Calculated properties

Task: estimate the RPBE//rev-vdW-DF2 result for the Si₂H₆* → 2 SiH₃* step on WSi₂(112) (tetragonal, Si-terminated) at an O precoverage of 12.9 atoms per nm² (simulation cell of 1.24 nm² in the surface plane) (remark: not checked against measurements; the surface itself rearranges; may include a further rebuilding of the surface).
Answer: energy change of the surface reaction, each species adsorbed on its own 0.43 eV

Task: estimate the optB88-vdW//rev-vdW-DF2 result for CH₃C(C)OH on Ir(100) (remark: the same calculation in rev-vdW-DF2 missed its lab check).
Answer: E_form (ref. CH₄(g), H₂O(g), H₂(g)) 2.01 eV

Task: estimate the PBEsol on r²SCAN geometries result for one impact of a neutral 25 eV He atom on bare W(100) (incident along the normal, on a line that passes 1.16 Å from W at the top and 1.63 Å from W at the top, slab at 0 K) (remark: not checked against measurements; a longer run might end differently; one trajectory, not a mean).
Answer: ΔE_lasting = E(relaxed slab with He) + E(whatever left it, at rest) − E(untouched slab) − E(free He) 5.32 eV

Q: What does r²SCAN+rVV10 give for the etch step (*Ge)(*GeCl)(*Si)SiCl → (*Ge)(*Si)SiCl2 + *Ge (Cl moving from its neighbour; once the site has reacted with 1 Cl2) on bare Si0.5Ge0.5(100), with buckled dimers (p(2×2)) (1.22 nm² cell) (remark: one random arrangement of the alloy)?
A: The out-of-plane dipole change per cell at the transition state (relative to the surface before reaction, positive outwards) is 0.10 e Å, the partial atomic charge (Hirshfeld) of the reacting Si in the transition structure is 0.12 e, the partial atomic charge (Hirshfeld) of the reacting Ge in the transition structure is 0.09 e, the partial atomic charge (Hirshfeld) of the reacting Cl in the transition structure is -0.09 e and the change in the slab's outward dipole per simulation cell from the unreacted surface to the products before desorption is 0.10 e Å.

Task: estimate the r2SCAN result for fluorine-doped anatase TiO₂ (I41/amd), 3.12% O-site substitution, 1.8×10²¹ cm⁻³ (neutral dopants in a periodic supercell, undoped r2SCAN lattice parameters, without SOC) (remark: the same calculation in HSE06 missed its lab check).
Answer: optical effective mass for the same electron doping modeled by a rigid Fermi-level shift in the undoped host 1.11 m0 and unscreened plasma frequency ħω_p (rigid-band model of the undoped host, same electron density) 1.51 eV

Q: What does r²SCAN-D4/SMD//B3LYP-D4 give for the splitting of the Si–Si bond of the SiGe model cluster SiF₃-Si(SiH₃)(GeH₃)₂ in water with HF₂⁻ as the etching species (1 M etchant, 3 more waters treated explicitly, associative channel) (remark: this method missed its lab check)?
A: The Gibbs energy of the fourth transition state relative to the separated reactants, Si-O forms and H transfer, 25 °C is 9.0 kJ mol⁻¹, the Gibbs energy of the fourth intermediate relative to the separated reactants, with the bond broken and a new group on the center, 25 °C is -1.1 kJ mol⁻¹, the G(TS5) − G(separated reactants) at 25 °C for the step with 2 H transfers is 4.8 kJ mol⁻¹ and the product-complex free energy at 25 °C, referenced to the free reactants is -134.9 kJ mol⁻¹.

Q: What does r²SCAN+rVV10//rev-vdW-DF2 give for the reaction H2O2* → OOH* + H* on Rh(111) precovered with 6.0 Cl per nm² (1.01 nm² cell) (remark: not checked against measurements; an adsorbed state may be short-lived; the slab's lower magnetic state isn't used)?
A: The energy change of the surface reaction, each species adsorbed on its own is 0.39 eV.

Task: estimate the r²SCAN with semicore states result for an O atom (bonded to 1 Ga and 2 Zn at 1.82 to 1.94 Å) in Ga-Zn-O in the amorphous phase (Ga:Zn at. ratio 1:5) (defect-free, melt-quenched sample 7) (remark: such values missed their lab check; a learned potential made the glass).
Answer: ¹⁷O C_Q 4.38 MHz

Q: What does LAK on r²SCAN geometries give for an O atom (bonded to 2 In and 2 Ga; to 1 In and 2 Ga without the defect; 2.87 Å from the defect) at interstitial H (charge -1; as a hydroxyl; nearest metals Ga at 2.3 Å, In at 2.5 Å, In at 2.5 Å, In at 2.8 Å and Ga at 3.1 Å) in In-Ga-O in the amorphous phase (In:Ga at. ratio 1:2) (remark: such values missed their lab check; a learned potential made the glass; metals trap two of the electrons, and in HSE06 such forms are almost never as stable as charge +1; includes a lasting rearrangement of the glass)?
A: The ¹⁷O C_Q is -2.32 MHz.

Q: What does r2SCAN give for the N-Mg pair (N_O–Mg_Al) in rhombohedral LAO (charge +4, C1 symmetry, further mode above the host's phonon bands: the 2nd highest of 2, largest on an O with 2 Al and 2 La as neighbours)?
A: The harmonic frequency ω is 834 cm⁻¹.

Q: What does r²SCAN ΔSCF on r²SCAN+rVV10 geometries give for an N atom (in C5H16NSi, which has no bond to the surface; bonded to H, 2 C and Si; donating an H bond to O) of reacted SiMe3(NMe2) (turned into C5H16NSi (with H from the slab, with no bond to the surface)) on α-quartz SiO₂(10-10) with 7.6 vicinal silanols per nm² (surface concentration Γ = 0.76 nm⁻²) (remark: its lab check passed, but had no case like this; other products may be lower)?
A: The N 1s binding energy (referenced to the vacuum level of the adsorbate-free surface, calibrated to one measured line) is 406.28 eV.

Q: What does r²SCAN molecular dynamics give for one impact of a neutral 50 eV Ar atom on H-terminated Si(100)-(2×1) (one H per dimer atom) (normally incident, offset 0.1 Å from the centre of the widest interatomic gap at the top, straight-line path 1.91 Å from one Si 1.2 Å below the top and 0.15 Å from a second Si 2.5 Å below the top, Ts = 0 K, depth positive into the host from its highest atom, negative above) (remark: one trajectory, not a mean)?
A: The kinetic energy carried by the projectile 0.8 fs into the trajectory is 50.02 eV, the kinetic energy carried by the projectile 5 fs into the trajectory is 49.97 eV, the kinetic energy carried by the projectile 9.2 fs into the trajectory is 49.83 eV, the kinetic energy carried by the projectile 13.4 fs into the trajectory is 49.27 eV, the kinetic energy carried by the projectile 17.6 fs into the trajectory is 47.20 eV and the kinetic energy carried by the projectile 22 fs into the trajectory is 41.58 eV.